Relaxed structures from a DFT study of interstitial Pd at the 90° Shockley partial in Ge (Fd-3m)

They can include metastable forms and reference structures, such as a clean host or a free molecule. Learned potentials proposed many of the starting structures, and made any amorphous part.

The defect in the dipole's cell (Ge576Pd), relaxed in r2SCAN:
577
Lattice="19.6782 -19.7375 0.0104 21.9969 19.7375 -0.0297 0 0 16.0607" pbc="T T T"
Ge 20.504 -16.854 0.015
Ge 22.785 -16.016 0.013
Ge 15.733 -13.566 0.011
Ge 22.695 -13.558 0.009
Ge 18.052 -12.738 0.013
Ge 24.974 -12.692 0.006
Ge 11.008 -10.296 0.016
Ge 18.021 -10.271 0.009
Ge 24.948 -10.249 0.003
Ge 20.343 -9.452 0.007
Ge 20.374 -6.991 0.007
Ge 27.271 -6.992 -0.005
Ge 15.733 -6.16 0.002
Ge 22.698 -6.17 0.003
Ge 29.576 -6.189 0.019
Ge 8.613 -6.143 0.009
Ge 15.836 -3.69 0.002
Ge 22.8 -3.71 0.003
Ge 29.611 -3.742 0.035
Ge 3.829 -2.875 0.02
Ge 18.209 -2.88 0.002
Ge 25.135 -2.901 -0.009
Ge 18.524 -0.427 0.01
Ge 1.128 0.416 0.03
Ge 20.858 0.418 -0.009
Ge 28.154 2.841 -0.016
Ge 35.525 2.813 0.013
Ge 7.673 2.918 -0.005
Ge 21.153 2.87 0.003
Ge 14.357 3.019 0.016
Ge 23.5 3.703 0.004
Ge 37.826 3.706 -0.005
Ge 16.66 3.764 0.003
Ge 30.64 6.108 0.002
Ge 16.721 6.199 0.005
Ge 23.609 6.165 0
Ge 32.998 6.933 -0.012
Ge 19.026 7.006 -0.002
Ge 25.951 6.976 0.006
Ge 25.982 9.445 -0.001
Ge 12.159 9.457 -0.014
Ge 19.047 9.454 0
Ge 14.459 10.252 0.021
Ge 21.35 10.282 -0.007
Ge 28.315 10.261 0.009
Ge 21.315 12.739 -0.011
Ge 28.29 12.74 -0.005
Ge 16.721 13.505 -0.016
Ge 23.619 13.566 -0.012
Ge 23.523 16.026 -0.014
Ge 18.896 16.833 -0.016
Ge 31.92 -2.99 0.142
Ge 3.494 -0.412 0.081
Ge 7.95 0.45 0.071
Ge 30.631 3.602 0.071
Ge 14.434 12.683 0.053
Ge 13.925 0.641 0.275
Ge 32.454 -0.642 0.656
Ge 11.605 0.649 1.304
Ge 34.774 -0.628 1.726
Ge 11.042 3.001 1.841
Ge 12.199 -6.082 1.943
Ge 12.235 -3.577 1.874
Ge 8.716 7.069 1.937
Ge 17.047 -16.854 2.021
Ge 19.34 -16.014 2.023
Ge 19.235 -13.557 2.017
Ge 26.124 -13.525 1.998
Ge 14.505 -12.795 2.018
Ge 21.537 -12.731 2.015
Ge 14.503 -10.297 2.01
Ge 21.503 -10.274 2.011
Ge 28.377 -10.247 1.982
Ge 16.842 -9.463 2.019
Ge 30.691 -9.494 2.001
Ge 9.84 -9.435 2.025
Ge 23.806 -9.44 2.013
Ge 30.684 -7.076 2.009
Ge 16.876 -6.983 2.022
Ge 23.834 -6.988 2.012
Ge 9.845 -6.925 2.012
Ge 19.222 -6.171 2.017
Ge 26.144 -6.171 2.004
Ge 5.034 -3.686 2.033
Ge 19.329 -3.703 2.021
Ge 26.234 -3.718 2.011
Ge 35.22 -3.016 2.006
Ge 21.679 -2.877 2.01
Ge 7.356 -2.825 2.043
Ge 14.68 -2.817 1.987
Ge 28.767 -0.456 2.023
Ge 21.965 -0.421 1.995
Ge 17.492 0.422 2.038
Ge 24.338 0.412 1.95
Ge 39.373 0.42 1.986
Ge 4.264 2.888 2.014
Ge 17.718 2.879 2.015
Ge 24.658 2.866 2.002
Ge 34.183 3.532 2.013
Ge 20.04 3.705 2.011
Ge 27.048 3.667 2.036
Ge 6.509 3.77 1.98
Ge 13.271 3.898 1.997
Ge 27.124 6.144 2.012
Ge 34.16 6.053 1.994
Ge 20.145 6.162 2.006
Ge 13.299 6.303 2.01
Ge 29.489 6.924 2.04
Ge 15.609 7.033 2.013
Ge 22.464 6.996 2.006
Ge 29.509 9.43 2.015
Ge 15.612 9.459 2.023
Ge 22.499 9.458 2.004
Ge 17.904 10.279 2.007
Ge 24.82 10.283 2.003
Ge 17.866 12.723 2.005
Ge 24.795 12.75 1.999
Ge 20.153 13.555 1.999
Ge 27.116 13.582 2.002
Ge 20.053 16.005 1.99
Ge 22.331 16.848 1.991
Ge 22.02 19.31 2.001
Ge 32.972 -6.283 2.097
Ge 32.958 -3.86 2.15
Ge 28.546 -2.919 2.056
Ge 15.178 -0.385 2.085
Ge 4.669 0.436 2.087
Ge 31.726 2.77 2.133
Ge 7.084 -0.354 2.196
Ge 31.078 0.358 2.399
Ge 11.741 -0.357 3.608
Ge 35.766 0.35 3.821
Ge 11.132 -2.764 3.91
Ge 38.179 -0.439 3.932
Ge 9.886 3.855 3.861
Ge 9.872 6.278 3.921
Ge 20.513 -16.85 4.031
Ge 22.792 -16.009 4.031
Ge 15.728 -13.583 4.021
Ge 22.691 -13.558 4.023
Ge 18.049 -12.75 4.023
Ge 24.978 -12.728 4.017
Ge 11.007 -10.302 4.028
Ge 18.023 -10.283 4.021
Ge 24.94 -10.284 4.015
Ge 20.344 -9.46 4.02
Ge 27.232 -9.466 3.998
Ge 13.336 -9.428 4.009
Ge 20.378 -6.999 4.019
Ge 27.235 -7.039 4.01
Ge 13.352 -6.923 3.986
Ge 29.546 -6.312 4.016
Ge 22.697 -6.167 4.018
Ge 8.683 -6.054 4.03
Ge 15.715 -6.131 4.027
Ge 29.573 -3.908 4.034
Ge 36.335 -3.772 4.039
Ge 22.801 -3.71 4.016
Ge 15.79 -3.649 4.034
Ge 8.671 -3.532 4.023
Ge 3.8 -2.885 4.03
Ge 18.185 -2.864 4.03
Ge 25.122 -2.886 4.013
Ge 3.476 -0.421 4.036
Ge 25.344 -0.429 3.998
Ge 1.15 0.426 4.011
Ge 20.87 0.417 4.037
Ge 27.655 0.381 4
Ge 35.498 2.822 3.987
Ge 14.293 2.907 3.981
Ge 21.161 2.872 4.017
Ge 7.621 3.017 4.014
Ge 16.606 3.709 4.017
Ge 23.509 3.701 4.007
Ge 37.816 3.686 3.992
Ge 16.699 6.161 4.018
Ge 23.619 6.17 4.009
Ge 32.999 6.925 4.013
Ge 19.008 6.982 4.012
Ge 25.96 6.995 4.011
Ge 12.16 7.071 4.014
Ge 19.037 9.434 4.009
Ge 12.153 9.49 4.021
Ge 25.998 9.471 4.009
Ge 14.467 10.242 4.038
Ge 21.339 10.271 4.011
Ge 28.339 10.299 4.013
Ge 21.307 12.728 4.007
Ge 28.338 12.796 4.004
Ge 16.719 13.523 4.021
Ge 23.608 13.556 4.004
Ge 23.504 16.013 3.997
Ge 18.902 16.847 3.995
Ge 18.499 -0.411 4.087
Ge 14.035 0.446 4.064
Ge 28.169 2.811 4.063
Ge 30.644 6.082 4.082
Ge 14.451 12.663 4.07
Ge 31.8 -3.004 4.17
Ge 30.613 3.577 4.163
Ge 8.049 0.629 4.3
Ge 31.238 -0.649 4.707
Ge 10.359 0.64 5.342
Ge 28.931 -0.648 5.78
Ge 34.903 -0.452 5.944
Ge 39.35 0.409 5.941
Ge 10.921 2.982 5.87
Ge 17.021 -16.864 6.034
Ge 19.323 -16.028 6.037
Ge 19.224 -13.567 6.035
Ge 26.123 -13.51 6.039
Ge 14.554 -12.741 6.028
Ge 21.529 -12.742 6.033
Ge 14.528 -10.263 6.014
Ge 21.493 -10.285 6.031
Ge 28.385 -10.259 6.001
Ge 23.797 -9.458 6.023
Ge 30.686 -9.465 6.038
Ge 9.837 -9.442 6.037
Ge 16.861 -9.447 6.026
Ge 16.892 -6.978 6.023
Ge 23.818 -7.01 6.026
Ge 30.682 -7.045 6.046
Ge 9.844 -6.936 6.034
Ge 19.234 -6.167 6.025
Ge 26.124 -6.205 6.018
Ge 12.193 -6.09 6.01
Ge 26.185 -3.769 6.024
Ge 5.016 -3.707 6.027
Ge 19.343 -3.706 6.025
Ge 12.222 -3.587 5.985
Ge 28.489 -3.027 6.015
Ge 21.689 -2.874 6.025
Ge 35.172 -2.922 6.023
Ge 7.318 -2.821 6.019
Ge 21.979 -0.421 6.039
Ge 24.309 0.425 6.021
Ge 4.27 2.901 6.028
Ge 17.703 2.872 6.029
Ge 24.632 2.878 6.025
Ge 13.231 3.742 5.998
Ge 20.034 3.698 6.021
Ge 27.004 3.694 6.035
Ge 34.318 3.664 6.028
Ge 6.52 3.793 6.043
Ge 34.232 6.14 6.015
Ge 13.266 6.187 6.006
Ge 20.141 6.16 6.02
Ge 27.107 6.163 6.025
Ge 8.732 7.046 5.956
Ge 15.575 6.984 6.025
Ge 22.464 6.986 6.017
Ge 15.597 9.422 6.039
Ge 22.497 9.448 6.016
Ge 29.496 9.457 6.028
Ge 17.896 10.246 6.017
Ge 24.817 10.274 6.017
Ge 17.871 12.688 6.012
Ge 24.787 12.739 6.011
Ge 20.149 13.556 6.011
Ge 27.106 13.565 6.01
Ge 20.061 16.014 6.006
Ge 22.341 16.853 6.006
Ge 22.038 19.319 5.981
Ge 32.98 -6.27 6.081
Ge 32.956 -3.848 6.127
Ge 14.635 -2.815 6.068
Ge 6.803 -0.383 6.129
Ge 4.501 0.433 6.068
Ge 17.321 0.428 6.097
Ge 31.996 2.798 6.142
Ge 29.462 6.969 6.051
Ge 14.894 -0.347 6.204
Ge 32.623 0.382 6.413
Ge 10.228 -0.389 7.62
Ge 10.852 -2.802 7.916
Ge 27.944 0.346 7.861
Ge 36.04 0.378 7.925
Ge 9.889 3.841 7.912
Ge 20.505 -16.855 8.046
Ge 22.786 -16.017 8.044
Ge 15.736 -13.565 8.042
Ge 22.695 -13.559 8.04
Ge 18.054 -12.736 8.044
Ge 24.974 -12.693 8.037
Ge 11.008 -10.295 8.046
Ge 18.023 -10.269 8.04
Ge 24.948 -10.251 8.034
Ge 13.346 -9.454 8.024
Ge 20.345 -9.449 8.038
Ge 27.25 -9.434 8.009
Ge 13.379 -6.965 8.001
Ge 20.377 -6.987 8.039
Ge 27.271 -6.994 8.026
Ge 15.733 -6.159 8.033
Ge 22.701 -6.163 8.035
Ge 29.579 -6.197 8.049
Ge 8.612 -6.142 8.039
Ge 36.33 -3.799 8.002
Ge 8.529 -3.666 8.028
Ge 15.835 -3.69 8.034
Ge 22.808 -3.701 8.036
Ge 18.208 -2.879 8.034
Ge 25.14 -2.876 8.028
Ge 18.522 -0.427 8.043
Ge 25.52 -0.43 7.958
Ge 38.344 -0.437 7.984
Ge 20.855 0.418 8.026
Ge 28.206 2.815 7.996
Ge 35.528 2.818 8.036
Ge 7.672 2.918 8.025
Ge 21.15 2.871 8.033
Ge 14.356 3.019 8.047
Ge 23.497 3.705 8.032
Ge 37.829 3.706 8.026
Ge 16.658 3.764 8.034
Ge 30.649 6.092 8.038
Ge 16.72 6.2 8.036
Ge 23.607 6.166 8.03
Ge 9.865 6.263 7.965
Ge 32.998 6.936 8.018
Ge 12.164 7.035 8.009
Ge 19.024 7.007 8.028
Ge 25.948 6.98 8.034
Ge 25.98 9.449 8.029
Ge 12.16 9.455 8.017
Ge 19.046 9.454 8.03
Ge 14.462 10.243 8.045
Ge 21.349 10.283 8.023
Ge 28.313 10.267 8.037
Ge 21.315 12.74 8.02
Ge 28.289 12.744 8.024
Ge 16.723 13.503 8.01
Ge 23.618 13.569 8.019
Ge 23.522 16.028 8.017
Ge 18.9 16.834 8.01
Ge 29.614 -3.752 8.06
Ge 3.829 -2.875 8.05
Ge 3.494 -0.412 8.112
Ge 1.128 0.416 8.061
Ge 7.949 0.45 8.102
Ge 30.62 3.589 8.064
Ge 14.44 12.671 8.072
Ge 31.926 -2.995 8.169
Ge 13.924 0.641 8.305
Ge 32.49 -0.652 8.678
Ge 11.604 0.649 9.335
Ge 34.789 -0.64 9.748
Ge 12.234 -3.577 9.905
Ge 11.042 3.002 9.872
Ge 19.235 -13.557 10.049
Ge 26.124 -13.526 10.029
Ge 14.505 -12.795 10.048
Ge 21.538 -12.73 10.045
Ge 14.503 -10.298 10.04
Ge 21.505 -10.273 10.042
Ge 28.378 -10.25 10.013
Ge 16.842 -9.463 10.05
Ge 30.691 -9.497 10.033
Ge 23.808 -9.437 10.043
Ge 30.685 -7.079 10.041
Ge 23.838 -6.986 10.041
Ge 9.844 -6.926 10.042
Ge 19.223 -6.169 10.048
Ge 26.148 -6.167 10.034
Ge 12.198 -6.082 9.973
Ge 26.244 -3.713 10.036
Ge 35.23 -3.027 10.029
Ge 21.681 -2.874 10.042
Ge 14.679 -2.817 10.018
Ge 21.973 -0.419 10.024
Ge 28.804 -0.445 9.99
Ge 24.348 0.409 9.971
Ge 39.368 0.418 10.016
Ge 4.264 2.887 10.045
Ge 17.716 2.88 10.045
Ge 24.657 2.863 10.025
Ge 34.173 3.531 10.03
Ge 20.037 3.706 10.041
Ge 27.05 3.65 10.028
Ge 6.509 3.769 10.011
Ge 13.271 3.898 10.029
Ge 27.125 6.132 10.027
Ge 34.16 6.053 10.022
Ge 20.143 6.164 10.037
Ge 13.298 6.303 10.042
Ge 15.609 7.033 10.044
Ge 22.462 6.998 10.035
Ge 8.716 7.067 9.968
Ge 29.505 9.434 10.04
Ge 22.498 9.459 10.034
Ge 17.904 10.279 10.038
Ge 24.819 10.285 10.033
Ge 17.866 12.723 10.034
Ge 24.794 12.751 10.03
Ge 20.152 13.555 10.029
Ge 27.114 13.583 10.032
Ge 20.052 16.005 10.02
Ge 22.33 16.848 10.022
Ge 22.017 19.31 10.032
Ge 17.047 -16.855 10.053
Ge 19.34 -16.014 10.055
Ge 9.839 -9.436 10.055
Ge 16.877 -6.983 10.053
Ge 32.98 -6.309 10.115
Ge 5.033 -3.686 10.064
Ge 19.331 -3.702 10.052
Ge 28.558 -2.909 10.076
Ge 7.356 -2.825 10.073
Ge 15.176 -0.385 10.116
Ge 4.668 0.436 10.119
Ge 17.489 0.423 10.069
Ge 31.712 2.768 10.131
Ge 29.485 6.932 10.057
Ge 15.612 9.459 10.054
Ge 32.978 -3.895 10.154
Ge 7.083 -0.354 10.227
Ge 31.107 0.358 10.387
Ge 11.74 -0.357 11.639
Ge 11.131 -2.765 11.94
Ge 35.756 0.342 11.855
Ge 9.886 3.855 11.893
Ge 24.978 -12.727 12.047
Ge 24.941 -10.283 12.045
Ge 20.345 -9.46 12.05
Ge 27.233 -9.465 12.028
Ge 13.335 -9.429 12.039
Ge 20.38 -6.998 12.049
Ge 27.239 -7.037 12.039
Ge 13.352 -6.924 12.016
Ge 29.548 -6.302 12.045
Ge 22.701 -6.165 12.047
Ge 22.809 -3.707 12.044
Ge 25.133 -2.881 12.04
Ge 25.372 -0.426 12.013
Ge 38.173 -0.442 11.963
Ge 1.147 0.425 12.042
Ge 27.692 0.382 11.985
Ge 35.486 2.814 12.009
Ge 14.293 2.908 12.012
Ge 21.161 2.872 12.044
Ge 7.621 3.017 12.045
Ge 16.606 3.71 12.049
Ge 23.507 3.702 12.03
Ge 37.807 3.683 12.02
Ge 23.618 6.169 12.035
Ge 9.872 6.278 11.952
Ge 32.997 6.924 12.039
Ge 19.008 6.983 12.043
Ge 25.962 6.986 12.031
Ge 12.16 7.072 12.046
Ge 19.036 9.435 12.041
Ge 25.999 9.465 12.034
Ge 21.339 10.271 12.042
Ge 28.339 10.299 12.041
Ge 21.305 12.728 12.038
Ge 28.337 12.795 12.034
Ge 23.607 13.555 12.036
Ge 23.502 16.012 12.029
Ge 18.901 16.845 12.027
Ge 20.513 -16.85 12.062
Ge 22.791 -16.008 12.062
Ge 15.726 -13.586 12.051
Ge 22.691 -13.558 12.054
Ge 18.047 -12.751 12.053
Ge 11.007 -10.303 12.058
Ge 18.023 -10.284 12.052
Ge 8.683 -6.055 12.061
Ge 15.714 -6.131 12.057
Ge 29.583 -3.896 12.061
Ge 36.335 -3.776 12.07
Ge 15.789 -3.649 12.065
Ge 8.67 -3.533 12.053
Ge 3.799 -2.886 12.061
Ge 18.184 -2.864 12.059
Ge 3.474 -0.422 12.068
Ge 18.498 -0.411 12.116
Ge 14.034 0.446 12.095
Ge 20.869 0.417 12.061
Ge 28.163 2.816 12.071
Ge 30.639 6.094 12.093
Ge 16.698 6.164 12.05
Ge 12.153 9.49 12.053
Ge 14.467 10.241 12.07
Ge 14.45 12.661 12.102
Ge 16.719 13.52 12.052
Ge 31.836 -3.049 12.161
Ge 30.597 3.595 12.152
Ge 8.049 0.629 12.331
Ge 31.302 -0.698 12.634
Ge 10.359 0.64 13.372
Ge 29.027 -0.603 13.76
Ge 10.921 2.982 13.901
Ge 14.524 -10.268 14.044
Ge 28.386 -10.257 14.031
Ge 26.136 -6.19 14.046
Ge 12.193 -6.091 14.04
Ge 26.217 -3.748 14.046
Ge 12.222 -3.588 14.015
Ge 28.524 -2.978 14.047
Ge 7.317 -2.822 14.05
Ge 34.908 -0.456 13.993
Ge 24.308 0.432 14.02
Ge 39.345 0.408 13.972
Ge 24.628 2.884 14.05
Ge 13.232 3.742 14.029
Ge 26.998 3.691 14.049
Ge 34.221 6.126 14.043
Ge 13.267 6.188 14.037
Ge 8.732 7.048 13.987
Ge 22.467 6.984 14.047
Ge 22.499 9.447 14.046
Ge 17.895 10.247 14.05
Ge 24.82 10.267 14.045
Ge 17.869 12.689 14.046
Ge 24.789 12.735 14.04
Ge 20.148 13.556 14.043
Ge 27.107 13.562 14.041
Ge 20.058 16.013 14.039
Ge 22.338 16.853 14.038
Ge 22.035 19.319 14.012
Ge 17.016 -16.865 14.063
Ge 19.32 -16.028 14.067
Ge 19.224 -13.567 14.065
Ge 26.123 -13.509 14.069
Ge 14.546 -12.75 14.057
Ge 21.529 -12.74 14.063
Ge 21.496 -10.282 14.06
Ge 16.858 -9.45 14.056
Ge 23.801 -9.452 14.052
Ge 30.685 -9.459 14.068
Ge 9.838 -9.444 14.067
Ge 16.89 -6.98 14.052
Ge 23.827 -7.001 14.055
Ge 30.68 -7.038 14.077
Ge 9.844 -6.938 14.064
Ge 32.981 -6.269 14.116
Ge 19.233 -6.169 14.055
Ge 5.016 -3.709 14.058
Ge 19.343 -3.707 14.053
Ge 21.69 -2.876 14.051
Ge 35.175 -2.925 14.058
Ge 14.634 -2.815 14.098
Ge 21.979 -0.423 14.061
Ge 4.501 0.433 14.098
Ge 17.322 0.428 14.127
Ge 31.956 2.814 14.128
Ge 4.27 2.901 14.059
Ge 17.705 2.872 14.059
Ge 34.312 3.641 14.06
Ge 20.037 3.698 14.051
Ge 6.52 3.794 14.073
Ge 20.143 6.16 14.051
Ge 27.102 6.159 14.05
Ge 15.574 6.987 14.059
Ge 29.455 6.967 14.068
Ge 15.595 9.426 14.074
Ge 29.496 9.456 14.057
Ge 32.956 -3.848 14.158
Ge 6.803 -0.384 14.159
Ge 14.895 -0.347 14.234
Ge 32.589 0.365 14.405
Pd 30.072 1.17 15.235
Ge 10.229 -0.389 15.651
Ge 10.852 -2.802 15.946
Ge 9.889 3.842 15.942
Ge 27.25 -9.432 16.039
Ge 13.379 -6.966 16.031
Ge 36.324 -3.798 16.042
Ge 25.453 -0.455 15.975
Ge 38.343 -0.438 16.019
Ge 27.836 0.369 16.006
Ge 36.039 0.378 15.969
Ge 9.865 6.264 15.996
Ge 12.164 7.037 16.039
Ge 13.345 -9.455 16.054
Ge 8.529 -3.667 16.058
